Computed values

When Ir on the Rh site (Ir_Rh) (site 2 of 3) in tetragonal Ca2RuRh3Si4 [No. 115] (1 out of 12) is calculated with r²SCAN, the density of electronic states g(E) within roughly 0.4 eV on either side of the Fermi level is 0.357 states/eV per atom.
When Ir substituting for Co (site 2 of 2) in Co4NiSi10 [I4/mmm] (25% Ir) is calculated with r²SCAN, the density of electronic states g(E) within roughly 0.4 eV on either side of the Fermi level is 0.256 states/eV per atom.
When orthorhombic CSi3 [No. 59] is calculated with BEEF-vdW, the density of electronic states g(E) within roughly 0.4 eV on either side of the Fermi level is 0.070 states/eV per atom.
When tetragonal Sn3Ge5 [No. 115] is calculated with r²SCAN, the density of electronic states g(E) within roughly 0.4 eV on either side of the Fermi level is 0.057 states/eV per atom.
When FeCoRh2As4 [Cc] is calculated with HSE, the density of electronic states g(E) within roughly 0.4 eV on either side of the Fermi level is 0.267 states/eV per atom.
We ran HSE on Al on the Ga site (Al_Ga) in monoclinic Y2GaTe [No. 15] (1 out of 10) and found that its density of electronic states g(E) within roughly 0.4 eV on either side of the Fermi level is 0.463 states/eV per atom.
When Ge on the Mo site (Ge_Mo) in cubic perovskite BaMoO3 [No. 221] (dopant: Ge, 14.3%) is calculated with r²SCAN, the density of electronic states g(E) within roughly 0.4 eV on either side of the Fermi level is 0.334 states/eV per atom.
We ran HSE12s on tetragonal MgCe2Cu2 [No. 127] and found that its density of electronic states g(E) within roughly 0.4 eV on either side of the Fermi level is 0.669 states/eV per atom, its spin polarization P close to the Fermi level is 5.25 % and its maximum spin magnetic moment on a single atom is 1.036 μ_B.